Simulation summary

r2SCAN meta-GGA run on Fe4Rh (I4/mmm) finished: smallest iron–iron separation d_min = 2.49 Å, first-neighbor distance r(Fe–Rh) = 2.57 Å
r2SCAN meta-GGA run on La3Si4 (Immm, #71) finished: CIE 1976 lightness = 74, CIE 1976 a* coordinate = 0.00, CIE b* = 10, CIELAB chroma C* = 10
r2SCAN meta-GGA run on SrCu6Ge2 (P4/mmm) finished: electric field gradient V_zz at Sr = -0.17 ×10²¹ V/m², (V_xx − V_yy)/V_zz at the Sr site = 0.00, magnitude of the Sr quadrupole coupling constant = 1.23 MHz, highest Sr NQR frequency = 0.205 MHz, electric field gradient V_zz at Ge = 8.70 ×10²¹ V/m², (V_xx − V_yy)/V_zz at the Ge site = 0.00
r2SCAN+rVV10 run on K3Sb2 (C2/c, #15) finished: unscreened Drude plasma energy = 1.50 eV, minimum unscreened plasma energy over polarizations = 1.33 eV, first (lowest) plasmon energy = 0.96 eV, photon-energy span of the clear window above the plasmon = 0.51 eV, fraction of incident sunlight absorbed by an opaque specimen = 76 %, luminous transmittance of a 10 nm thick film = 81 %
r2SCAN meta-GGA run on Li4Si2H (Cmmm, #65) finished: plasma energy = 3.71 eV, RMS Fermi velocity = 9.14 ×10⁵ m/s, product of electrical resistivity ρ and carrier mean free path λ = 33.5 ×10⁻¹⁶ Ω m², minimum plasma frequency = 1.91 eV, largest principal plasma frequency = 5.09 eV, ρλ product along the best axis = 18.6 ×10⁻¹⁶ Ω m²
r2SCAN+U run on Ca3MgMnO6 (R-3c, #167) finished: magnitude of the Mg quadrupole coupling constant = 7.63 MHz, highest Mg NQR frequency = 2.29 MHz, electric field gradient V_zz at Mn = -0.62 ×10²¹ V/m², (V_xx − V_yy)/V_zz at the Mn site = 0.00, magnitude of the Mn quadrupole coupling constant = 4.93 MHz, highest Mn NQR frequency = 1.48 MHz
r2SCAN meta-GGA run on CmPt2 (Fd-3m, #227) finished: Cm spin moment magnitude (with SOC) = 6.70 μ_B
r2SCAN meta-GGA run on Er4Ni13C4 (Cmmm, #65) (remark: 4f levels left out) finished: calculated E_g = 0.00 eV
r2SCAN meta-GGA run on KSbO3 (Fd-3m, #227) finished: energy separation between the two highest valence bands = 0.00 eV
r2SCAN+rVV10 run on CaAgScTe3 (C2/m, #12) finished: first-neighbor distance r(Ag–Te) = 2.77 Å, first-neighbor distance r(Sc–Te) = 2.93 Å, first-neighbor distance r(Ca–Te) = 3.17 Å
HSE06 hybrid DFT run on Tl3Y2BiSe6 (C2/m, #12) finished: calculated E_g = 1.15 eV
r2SCAN+rVV10 run on RbSb (P21/c, #14) finished: hole effective mass along b = 0.55 m0, valence-band hole effective mass at an angle of 4° to a = 3.4 m0, hole effective mass at 4° from the c* axis = 12 m0
r2SCAN meta-GGA run on Ag2AuSn4 (C2/m, #12) finished: average net Bader charge per Ag atom = -0.20 e, average net Bader charge per Au atom = -0.86 e, average net Bader charge per Sn atom = 0.32 e
r2SCAN+rVV10 run on elpasolite Cs2NaLuCl6 (Fm-3m) finished: energy separation between the two highest valence bands = 0.00 eV
r2SCAN meta-GGA run on LiSr2InGe2 (Pnma, #62) finished: first-neighbor distance r(Li–Ge) = 2.80 Å, first-neighbor distance r(In–Ge) = 2.89 Å, first-neighbor distance r(Sr–Ge) = 3.20 Å
r2SCAN meta-GGA run on Sr3Zn4In2 (C2/m, #12) finished: rigidity modulus = 22.0 GPa, elastic modulus = 55.5 GPa, Poisson's ratio = 0.26, mass density = 5.29 g/cm^3, inverse volume compressibility = 37.4 GPa, universal anisotropy factor A_U = 0.76
r2SCAN meta-GGA run on Sr4Al3Ge (Pmm2) finished: E_form = -0.36 eV atom⁻¹
r2SCAN meta-GGA run on Mg3Al2 (P4132, #213) finished: aluminum 3p occupation number per atom = 3.0, band center ε_3p − E_F of occupied Al states = -3.37 eV
r2SCAN meta-GGA run on WMo14Cr (P4/mmm) finished: cell volume per atom = 15.4 Å³/atom
r2SCAN meta-GGA run on Zr2AgAl3 (R-3m, #166) finished: rigidity modulus = 78.0 GPa, elastic modulus = 193 GPa, Poisson's ratio = 0.24, mass density = 5.74 g/cm^3, inverse volume compressibility = 121 GPa, universal anisotropy factor A_U = 0.06
r2SCAN meta-GGA run on LaZr2Ag (P4mm, #99) finished: unscreened Drude plasma energy = 3.69 eV, minimum unscreened plasma energy over polarizations = 3.11 eV, first (lowest) plasmon energy = 12.13 eV, localised surface plasmon Q factor (−ε_1/ε_2) for 633 nm light = 0.27, fraction of incident sunlight absorbed by an opaque specimen = 35 %, luminous transmittance of a 10 nm thick film = 21 %
r2SCAN meta-GGA run on Ca2Ni3PtP4 (P-4m2, #115) finished: cell volume per atom = 14.9 Å³/atom
r2SCAN meta-GGA run on Hf3Zr2Mn (Cmmm) finished: first-neighbor distance r(Hf–Mn) = 2.58 Å, first-neighbor distance r(Hf–Zr) = 3.06 Å
r2SCAN meta-GGA run on TlHgZrF7 (Cmcm, #63) finished: electric field gradient V_zz at Tl = -5.59 ×10²¹ V/m², (V_xx − V_yy)/V_zz at the Tl site = 0.78, electric field gradient V_zz at Zr = 1.44 ×10²¹ V/m², (V_xx − V_yy)/V_zz at the Zr site = 0.90, magnitude of the Zr quadrupole coupling constant = 6.11 MHz, highest Zr NQR frequency = 1.64 MHz